Q: What does HSE06 give for ordered Hg0.6Cd0.4S [R3m]?
A: The ρ is 6.336 g/cm^3, the average nearest-neighbour interatomic distance is 2.560 angstrom, the cell length a is 4.183 angstrom, the cell parameter along the c axis is 51.22 angstrom and the average Cd-site bond length (4 nearest neighbors) is 2.555 angstrom.

Task: estimate the r²SCAN result for Re3HfS4Te4 [R3m].
Answer: ρ 8.224 g/cm^3, average nearest-neighbour interatomic distance 2.502 angstrom, cell length a 7.045 angstrom and average Hf-site bond length (3 nearest neighbors) 2.408 angstrom

Task: estimate the r²SCAN result for ordered CsGa0.5In0.5I3 [P4/mmm].
Answer: ρ 4.668 g/cm^3, average nearest-neighbour interatomic distance 3.218 angstrom, cell length a 6.019 angstrom, cell parameter along the c axis 11.90 angstrom and average Ga-site bond length (6 nearest neighbors) 2.997 angstrom

Task: estimate the HSE06 result for NaVBr6 [F-43m].
Answer: ρ 3.424 g/cm^3, average nearest-neighbour interatomic distance 2.566 angstrom, cell length a 10.24 angstrom and average Na-site bond length (12 nearest neighbors) 3.623 angstrom